Simulation summary

| Compound | Symmetry | Case | Theory | Calculated band gap [eV] | expt. |
|---|---|---|---|---|---|
| RbLaAs (rubidium lanthanum arsenide) | Imm2 | - | PBEsol | 0.00 | - |
| CdZn4O5 | Immm | +4.5% uniaxial strain along [010] | HSE06 | 1.77 | - |
| Co-Cu compound CoCu3 | Cmcm | collinear uudd ordering | HSE06 | 0.00 | - |
| Sc-Mn-Al compound ScMn2Al5 | I4/mmm | +1.6% (001) biaxial strain | r2SCAN | 0.00 | - |
| SnCo6TeSe | I4mm | nonmagnetic calculation | HSEsol | 0.00 | - |
| Hf2VSi2 (hafnium vanadium silicide) | P4/mbm | - | PBEsol+DMFT | 0.00 | - |
| SbS2H | R3m | - | HSE06+D3(BJ) | 0.00 | - |
| YZrGe (yttrium zirconium germanide) | I4/mmm | - | WC | 0.00 | - |
| ZrHf2GeO8 | I-42m | - | HSE06@PBE | 6.35 | - |
| Ca2CdO3 (calcium cadmium oxide) | P-3m1 | - | LDA | 2.38 | - |
| 1T-TiS2 | P-3m1 | - | sX-LDA | 0.42 | band gap = 0.2 eV (approximate, degenerate semiconductor) |
| LiCa2AgCl6 | R3 | - | optPBE-vdW | 3.73 | - |
| HgPbSSe | P2/m | at 1.5 GPa | HSE06 | 0.00 | - |
| Al3B2Sb5 | I-4m2 | - | B1WC | 0.90 | - |
| CH3F2NOS | P-1 | - | optB88-vdW | 5.01 | - |
| Mo-Co-Pt compound MoCoPt2 | Pmm2 | collinear uudd ordering | HSE06 | 0.00 | - |